Bi$_{2}$AsTe in R$\bar{3}$m, (10$\bar{1}$0) slab, 6.5 Å thick / v2-sregTM (remark: doubtful) / DOS near E$_{F}$ (about ±0.2 eV) 0.464 states/eV per atom
SnNb$_{8}$ in I4/mmm, (100) slab, 9.8 Å thick / PBEsol / DOS near E$_{F}$ (about ±0.2 eV) 1.228 states/eV per atom
CuPd$_{2}$ in I4/mmm / MGGAC / DOS near E$_{F}$ (about ±0.2 eV) 1.018 states/eV per atom / mean Fermi velocity ⟨v$_{F}$⟩ 3.459 10⁵ m/s
Sc$_{6}$As$_{2}$S in C2/m, (110) slab, 14.1 Å thick / optPBE-vdW / DOS near E$_{F}$ (about ±0.2 eV) 1.270 states/eV per atom
Pt$_{2}$PuSi$_{2}$ in P4/nmm, (100) slab, 8.4 Å thick / r²SCAN (remark: not the ground state) / DOS near E$_{F}$ (about ±0.2 eV) 0.673 states/eV per atom / spin polarization near the Fermi level 57.61 % / maximum local spin moment 5.170 Bohr magnetons
HfTiNbPd in P4mm, (110) surface, 11.5 Å film / PBEsol / DOS near E$_{F}$ (about ±0.2 eV) 1.174 states/eV per atom
MoW$_{5}$ in C2/m, (100) slab, 18.9 Å thick / PBEsol (remark: doubtful: this method may have relaxed the cell to another structure than the given one) / DOS near E$_{F}$ (about ±0.2 eV) 0.733 states/eV per atom
Be4B in P4/nmm, (100) surface, 10.0 Å film / HSE06 / DOS near E$_{F}$ (about ±0.2 eV) 0.096 states/eV per atom
PdRh$_{4}$Ti$_{5}$ in P4/mmm, (101) slab, 11.5 Å thick / HSE06 / DOS near E$_{F}$ (about ±0.2 eV) 0.532 states/eV per atom
Al$_{2}$ZnBa$_{2}$ in Immm / HISS+SOC / DOS near E$_{F}$ (about ±0.2 eV) 0.693 states/eV per atom
Cr2Ta2C3 in C2/m / LDA / DOS near E$_{F}$ (about ±0.2 eV) 0.484 states/eV per atom
CuAg$_{3}$ in P4/mmm / PBEsol / DOS near E$_{F}$ (about ±0.2 eV) 0.275 states/eV per atom / mean Fermi velocity ⟨v$_{F}$⟩ 10.13 10⁵ m/s
Ga$_{2}$CuSc$_{2}$ in C2/m, (010) slab, 8.2 Å thick / AM05 / DOS near E$_{F}$ (about ±0.2 eV) 0.820 states/eV per atom
MnCoPt2Ni2 in P2/m, (001) surface, 6.3 Å film / LDA / DOS near E$_{F}$ (about ±0.2 eV) 1.184 states/eV per atom / spin polarization near the Fermi level -11.89 % / maximum local spin moment 3.300 Bohr magnetons
CuNb$_{2}$CS$_{2}$ in P3m1, (11$\bar{2}$0) slab, 6.6 Å thick / LDA / DOS near E$_{F}$ (about ±0.2 eV) 0.343 states/eV per atom
Sc4FeCo3, (100) film, about 9 Å thick ({110} on the underlying cubic axes), with Ni for the outermost Co / PBEsol / DOS near E$_{F}$ (about ±0.2 eV) 0.891 states/eV per atom / spin polarization near the Fermi level -23.73 % / maximum local spin moment 1.870 Bohr magnetons